Computed values

Calculations on YSc$_{4}$Pt$_{5}$ (No. 123) with LDA (remark: doubtful) yield an electronic density of states near the Fermi level (within about 0.2 eV) of 0.531 states/eV per atom.
Calculations on WNi$_{7}$ (No. 225) with PBEsol+SOC yield an electronic density of states near the Fermi level (within about 0.2 eV) of 1.162 states/eV per atom, a maximum local spin moment of 0.269 Bohr magnetons and a max. abs. orbital moment on a single atom of 0.033 Bohr magnetons.
Calculations on PbGa$_{2}$ (No. 139) with r2SCAN yield an electronic density of states near the Fermi level (within about 0.2 eV) of 0.453 states/eV per atom, a Voigt–Reuss–Hill shear modulus of 4.46 GPa, a Young's modulus (Voigt–Reuss–Hill average) of 12.97 GPa, an elastic stiffness c11 of 51.41 GPa, an elastic stiffness c12 of 46.19 GPa and an elastic stiffness c13 of 44.55 GPa.
Calculations on VRuCoSi$_{3}$ (No. 25) with r2SCAN yield an electronic density of states near the Fermi level (within about 0.2 eV) of 0.490 states/eV per atom.
Calculations on VTiAs2 (Pmc21) (on the lattice of VCrAs2) with HSE06 yield an electronic density of states near the Fermi level (within about 0.2 eV) of 0.389 states/eV per atom.
Calculations on SrFe$_{2}$Se$_{4}$ (No. 87) (+0.8% (001) biaxial strain) with HSE06 yield an electronic density of states near the Fermi level (within about 0.2 eV) of 0.239 states/eV per atom, a spin polarization ratio near the Fermi energy of 100 % and a maximum local spin moment of 2.870 Bohr magnetons.
Calculations on NiCo$_{2}$Ga$_{3}$ (No. 123) with LDA yield an electronic density of states near the Fermi level (within about 0.2 eV) of 0.522 states/eV per atom.
Calculations on ordered Hf$_{0.5}$Zr$_{0.5}$Fe$_{2}$ (No. 216) with PBEsol yield an electronic density of states near the Fermi level (within about 0.2 eV) of 0.849 states/eV per atom, a spin polarization ratio near the Fermi energy of -13.91 %, a Voigt–Reuss–Hill shear modulus of 79.97 GPa, a Young's modulus (Voigt–Reuss–Hill average) of 208.9 GPa, an elastic stiffness c11 of 262.5 GPa and an elastic stiffness c12 of 137.9 GPa.
With r2SCAN, we obtain for Ru$_{2}$Sb$_{3}$ (No. 167) an electronic density of states near the Fermi level (within about 0.2 eV) of 0.627 states/eV per atom.
Calculations on CaRuC (No. 129) with r²SCAN+SOC yield an electronic density of states near the Fermi level (within about 0.2 eV) of 0.416 states/eV per atom.
Calculations on Zr$_{4}$FeNiSb$_{2}$ (No. 6) (fixed Zr$_{4}$FeNiAs$_{2}$ cell) with LDA yield an electronic density of states near the Fermi level (within about 0.2 eV) of 0.794 states/eV per atom.
Calculations on NbCu$_{2}$ (No. 139) with MS2 yield an electronic density of states near the Fermi level (within about 0.2 eV) of 0.729 states/eV per atom and a Fermi-surface average of v$_{F}$ of 5.624 10⁵ m/s.
Calculations on Co$_{4}$ZnGa$_{3}$ (No. 123) with PBEsol yield an electronic density of states near the Fermi level (within about 0.2 eV) of 0.376 states/eV per atom, a Voigt–Reuss–Hill shear modulus of 96.97 GPa, a Young's modulus (Voigt–Reuss–Hill average) of 250.0 GPa, an elastic stiffness c11 of 280.5 GPa, an elastic stiffness c12 of 158.4 GPa and an elastic stiffness c13 of 154.3 GPa.
With PBEsol, we obtain for TaGe (No. 216) an electronic density of states near the Fermi level (within about 0.2 eV) of 0.812 states/eV per atom and a Fermi-surface average of v$_{F}$ of 3.891 10⁵ m/s.
Calculations on Zr4MoN4 (I4/m) with revTPSS yield an electronic density of states near the Fermi level (within about 0.2 eV) of 0.233 states/eV per atom.
With rev-vdW-DF2+SOC, we obtain for europium oxybromide (No. 129) an electronic density of states near the Fermi level (within about 0.2 eV) of 1.752 states/eV per atom, a maximum local spin moment of 6.034 Bohr magnetons and a max. abs. orbital moment on a single atom of 1.116 Bohr magnetons.
With vdW-DF2, we obtain for Ti$_{2}$Ir (No. 140) an electronic density of states near the Fermi level (within about 0.2 eV) of 1.307 states/eV per atom.
With PBEsol, we obtain for lanthanum antimonide (No. 123) (remark: doubtful) an electronic density of states near the Fermi level (within about 0.2 eV) of 0.488 states/eV per atom and a Fermi-surface average of v$_{F}$ of 3.802 10⁵ m/s.
Calculations on ordered Hf$_{0.5}$Zr$_{0.5}$B (No. 123) with LDA yield an electronic density of states near the Fermi level (within about 0.2 eV) of 0.581 states/eV per atom and a Fermi-surface average of v$_{F}$ of 6.450 10⁵ m/s.
With PBEsol, we obtain for RhFe$_{3}$ (No. 59) (remark: doubtful) an electronic density of states near the Fermi level (within about 0.2 eV) of 1.175 states/eV per atom, a spin polarization ratio near the Fermi energy of 18.19 %, a Voigt–Reuss–Hill shear modulus of 133.4 GPa, a Young's modulus (Voigt–Reuss–Hill average) of 321.6 GPa, a maximum local spin moment of 1.641 Bohr magnetons and a Poisson's ratio (Voigt–Reuss–Hill average) of 0.205.
Calculations on La2InO2 (I4/mmm) (+0.8% biaxial strain in the (001) plane) with HSEsol yield an electronic density of states near the Fermi level (within about 0.2 eV) of 0.622 states/eV per atom, an energy relative to the unstrained structure of 1.240 meV per atom and a mean in-plane stress (negative in compression) of 0.885 GPa.
Calculations on Rh5Ni (P4/mmm) with PBEsol+SOC yield an electronic density of states near the Fermi level (within about 0.2 eV) of 1.461 states/eV per atom.
Calculations on Hf4MnRh3 (P4/mmm) (+0.8% uniaxial strain along [110]) with r2SCAN yield an electronic density of states near the Fermi level (within about 0.2 eV) of 0.560 states/eV per atom, an energy relative to the unstrained structure of 0.619 meV per atom and a uniaxial stress σ (positive in tension) of 1.446 GPa.
With r2SCAN, we obtain for Ta$_{2}$Ru$_{4}$CoNi (No. 123) (uniaxial [001] strain of -3%) an electronic density of states near the Fermi level (within about 0.2 eV) of 0.979 states/eV per atom and a uniaxial stress σ (positive in tension) of -4.613 GPa.